DFT results

* intermetallic Al₃Sc in Pm-3m, palladium on the aluminum sublattice at an SISF on (111), displacement vector 1/3[-1-12]: RPBE on r2SCAN geometries (remark: not checked against measurements; the reference site may not be converged) ΔE_seg (site adjacent to the fault plane, nearest position, negative = segregation favored) -0.152 eV
* Cu in Fm-3m, zinc replacing copper at the intrinsic stacking fault on the (111) plane: r2SCAN meta-GGA (remark: not checked against measurements) ΔE_seg (site adjacent to the fault plane, nearest position, negative = segregation favored) -0.031 eV
* SiC in P6₃mc, Ga_Si at a triple Shockley stacking fault (3SSF) of type (5,3) on (0001), 4H polytype, Zhdanov notation read towards the Si face, charge state -1: PBEsol on rescaled r2SCAN geometries (VASP) (remark: not checked against measurements; uncertain by about 0.01 eV from the potential step across the fault) segregation energy (on the site nearest the fault plane, negative if bound, from the bulk's hexagonal site, from the side of the polar fault on which the guest's energy is lower) 0.141 eV, segregation energy (on the lowest site near the fault, negative if bound, from the bulk's hexagonal site, from the side of the polar fault on which the guest's energy is lower) 0.066 eV
* CdTe in F-43m, Ag on Cd's site at the coherent twin boundary on (111), a rotation twin, charge -1: PBEsol on r2SCAN geometries (remark: not checked against measurements) dopant segregation energy at the site closest to the fault plane, taken from the side of the polar fault with the lower dopant energy, negative values meaning segregation is favored 0.009 eV, minimum segregation energy over sites near the planar fault, for the side of the polar fault on which the defect has the lower energy, negative if bound to the fault 0.001 eV
* Ir in Fm-3m, Si on Ir's site at the top of the slip by 1/6[11-2] on (111): PBEsol on r2SCAN geometries (remark: not checked against measurements) ΔE_seg (site adjacent to the fault plane, nearest position, negative = segregation favored) -0.198 eV
* single Cl_Si defect in the first atomic layer of Co/Si-terminated CoSi(100), relaxed Cl position: off-site: rev-vdW-DF2 (remark: this method missed its lab check on pure metals; reference state: run without spin, though it may be magnetic) energy of the impurity at this site relative to the same kind of site 4.4 Å deep (negative means more stable here) -4.38 eV
* AlAs in F-43m, As vacancy at the intrinsic stacking fault on (111), charge +1: HSE06 on r2SCAN geometries (remark: not checked against measurements) dopant segregation energy at the site closest to the fault plane, taken from the side of the polar fault with the lower dopant energy, negative values meaning segregation is favored -0.010 eV
* GaAs (gallium arsenide) in F-43m, titanium on a gallium site at a coherent twin boundary (CTB) on (111), ortho-twin, in the +1 charge state: r2SCAN (VASP) (remark: not checked against measurements; uncertain by about 0.005 eV from the potential step across the fault) dopant segregation energy at the site closest to the fault plane, taken from the side of the polar fault with the lower dopant energy, negative values meaning segregation is favored -0.069 eV
* W in Im-3m, Cr_W at the unstable stacking fault along the 1/2[1-11] slip path on (110): RPBE on r2SCAN geometries (remark: not checked against measurements; the guest's magnetic state differs between sites; this method finds another magnetic state) ΔE_seg (site adjacent to the fault plane, nearest position, negative = segregation favored) -0.113 eV
* Si in Fd-3m, hafnium replacing silicon at the intrinsic stacking fault on the (111) plane, net charge 0 e: r2SCAN (VASP) (remark: not checked against measurements; a lower structure may be missing) ΔE_seg (site adjacent to the fault plane, nearest position, negative = segregation favored) -0.401 eV, E_seg at the most stable site near the fault, negative for binding -0.423 eV, change in fault energy per 1% of sites, estimated for a dilute random solid solution -18.7 mJ/m²
* InAs (indium arsenide) in F-43m, Zr substituting for In at the (110) antiphase boundary, after shear displacement parallel to the boundary plane, starting from the ideal structure, defect charge q = +1: PBEsol on r2SCAN geometries (remark: not checked against measurements; the reference site may not be converged) ΔE_seg (site adjacent to the fault plane, nearest position, negative = segregation favored) 0.803 eV, E_seg at the most stable site near the fault, negative for binding 0.009 eV
* GaSb (gallium antimonide) in F-43m, thallium on a gallium site at a coherent twin boundary (CTB) on (111), ortho-twin, in the 0 charge state: HSE06 on r2SCAN geometries (remark: not checked against measurements) ΔE_seg (site adjacent to the fault plane, nearest position, negative = segregation favored) -0.024 eV
* Al in Fm-3m, Cd on Al's site at the intrinsic stacking fault on (111): r2SCAN (VASP) (remark: not checked against measurements) ΔE_seg (site adjacent to the fault plane, nearest position, negative = segregation favored) -0.018 eV
* Ru in P6₃/mmc, Ge_Ru at the unstable stacking fault along the 1/3[-12-10] slip path on (10-10): PBEsol on r2SCAN geometries (remark: not checked against measurements) ΔE_seg (site adjacent to the fault plane, nearest position, negative = segregation favored) -0.463 eV, E_seg at the most stable site near the fault, negative for binding -0.734 eV
* C in Fd-3m, aluminum replacing carbon at the intrinsic stacking fault on the (111) plane, net charge -1 e: HSE06 on r2SCAN geometries (VASP) (remark: not checked against measurements) ΔE_seg (site adjacent to the fault plane, nearest position, negative = segregation favored) -0.594 eV
* Au in Fm-3m, titanium on a gold site at a coherent twin boundary (CTB) on (111): RPBE on r2SCAN geometries (remark: not checked against measurements) ΔE_seg (site adjacent to the fault plane, nearest position, negative = segregation favored) 0.057 eV, E_seg at the most stable site near the fault, negative for binding 0.010 eV
* GaP (gallium phosphide) in F-43m, antimony replacing phosphorus at the intrinsic stacking fault on the (111) plane, net charge 0 e: r2SCAN (VASP) (remark: not checked against measurements) ΔE_seg (site adjacent to the fault plane, nearest position, negative = segregation favored) -0.042 eV
* Ru_Si defect in the topmost plane of the Si-terminated (011) surface of IrSi, cell edges b₀ < a₀ < c₀: BEEF-vdW on rescaled rev-vdW-DF2 geometries (remark: the same calculation in rev-vdW-DF2 missed its lab check on pure metals; reference state: a whole plane shifted sideways, so it may depend on the slab's size) energy of the impurity at this site relative to the same kind of site 4.5 Å deep (negative means more stable here) -0.49 eV
* Rh in Fm-3m, Ni on Rh's site at the intrinsic stacking fault on (111): r2SCAN meta-GGA (remark: not checked against measurements) ΔE_seg (site adjacent to the fault plane, nearest position, negative = segregation favored) -0.072 eV
* NiAl in Pm-3m, Sc on Al's site at the antiphase boundary on (110), with a shift of 1/2[1-11], after sliding sideways from the ideal structure: PBEsol on r2SCAN geometries (remark: not checked against measurements) ΔE_seg (site adjacent to the fault plane, nearest position, negative = segregation favored) -0.117 eV
* AlN (aluminum nitride) in F-43m, thallium replacing aluminum at the intrinsic stacking fault on the (111) plane, net charge 0 e: r2SCAN (VASP) (remark: not checked against measurements) ΔE_seg (site adjacent to the fault plane, nearest position, negative = segregation favored) 0.268 eV, E_seg at the most stable site near the fault, negative for binding -0.003 eV, change in the fault energy per 1% of sites (of the Al sites, estimated for a dilute random solution) 6.8 mJ/m²
* RuAl in Pm-3m, Co on Al's site at the antiphase boundary on (112), with a shift of 1/2[11-1], after sliding sideways from the ideal structure: r2SCAN meta-GGA (remark: not checked against measurements; this method probably overstates the magnetism) ΔE_seg (site adjacent to the fault plane, nearest position, negative = segregation favored) -0.515 eV
* GaN (gallium nitride) in P6₃mc, As_N at the (0001) I1 stacking fault, net charge 0 e: r2SCAN meta-GGA (remark: not checked against measurements) ΔE_seg (site adjacent to the fault plane, nearest position, negative = segregation favored) -0.060 eV, change in fault energy per 1% of sites, estimated for a dilute random solid solution -1.4 mJ/m²
* Mo in Im-3m, zinc on a molybdenum site at a coherent twin boundary (CTB) on (112): PBEsol on r2SCAN geometries (remark: not checked against measurements) ΔE_seg (site adjacent to the fault plane, nearest position, negative = segregation favored) 0.023 eV, E_seg at the most stable site near the fault, negative for binding -0.170 eV